Calculated properties

α-quartz SiO2 (P3221), carbon–hydrogen defect pair (C_O–H_i), charge -1, atom: C with 1 H at 1.09 Å and 2 Si at 1.73 Å, part of the defect / r²SCAN ΔSCF (remark: such values missed their lab check) / C 1s core-level binding energy shift relative to substitutional C on the Si site in charge state 0 -12.08 eV / initial-state C 1s binding-energy shift with respect to the C_Si defect with charge 0 -11.07 eV / final-state contribution to the C 1s core-level shift relative to C on the Si site in charge state 0 -1.01 eV